Calculated properties

We ran r2SCAN-D4//ωB97X-D3(BJ) on the reactant complex of the gas-phase ligand exchange RhF6 + SiCl4 → RhClF5 + SiCl3F (quartet) (remark: not checked against measurements) and found that its enthalpy at 298 K relative to the separated reactants is 12.6 kJ/mol. We ran r2SCAN meta-GGA on a Zn atom (bonded to 3 O; to 4 O without the defect; 2.26 Å from the defect) at an O vacancy (charge 0; the missing O was bonded to 1 Ga and 3 Zn; nearest metals Ga at 1.4 Å, Zn at 1.7 Å, Zn at 1.7 Å, Zn at 2.3 Å and Zn at 3.3 Å) in non-crystalline In–Ga–Zn oxide with [In]:[Ga]:[Zn] = 1:1:2 (remark: not checked against measurements; a learned potential made the glass; with the core hole its sign may differ) and found that its initial-state Zn 1s binding-energy shift (relative to its element's mean in the defect-free film) is 0.89 eV and its initial-state Zn 1s binding-energy shift (relative to the same atom without the defect) is 0.79 eV. When the etch step (*O)2SiCl2 + HCl(g) + H2O(g) → (*O)SiCl3 + *OH + H2O(g) (HCl breaking the Si-O back bond, with H2O as the proton's relay; once the site has reacted with 1 HCl) on amorphous SiO₂ with a surface OH concentration of 4.1 × 10¹⁴ cm⁻² (Si center, neighbors before reaction O (1.60 Å), O (1.61 Å), Cl (2.02 Å) and Cl (2.04 Å), scission of the 1.61 Å bond, 1.45 nm² cell) is calculated with HSE06-D3(BJ)//r2SCAN+rVV10 with a CCSD(T) cluster correction (remark: r2SCAN+rVV10 missed its lab check on barriers; a proton is already shared or passed in the adsorbed state; one patch of a glass that a learned potential made; one site of one small amorphous model; the surface is metastable, as it has a lower form), the activation barrier (from the adsorbed state) is 1.08 eV and the overall barrier (largest rise from any state to a later one, desorption included) is 1.08 eV. When the (V_C–P_Si) defect complex in 4H-SiC (on a hexagonal Si lattice site and a quasi-cubic C lattice site, total spin moment 1 μB in the 0 charge state and 0 μB in the -1 charge state) is calculated with r2SCAN meta-GGA (remark: such energies were too low in their lab check), the vertical emission energy if radiative (electron capture at charge 0) is 0.06 eV, the vertical photoionization energy (electron release from charge -1) is 1.10 eV, the vertical emission energy if radiative (hole capture at charge -1) is 1.51 eV and the vertical photoionization energy (hole release from charge 0) is 2.55 eV.